First-principles data

At the r²SCAN level, the (10-14) surface of LiAl3 in R-3m shows a surface energy of 0.67 J/m².

At the r²SCAN level, the (100) surface of Bi4WO8Te in Pnc2 shows a surface energy of 0.42 J/m².

According to GGA-PBEsol, the (221) surface of cubic AlCu₂Sc in #225 has a surface energy of 1.74 J/m².

According to r²SCAN, the (112̄4) surface of hexagonal ordered Ba₀.₅Ca₀.₅Au₂ in #191 has a surface energy of 0.68 J/m².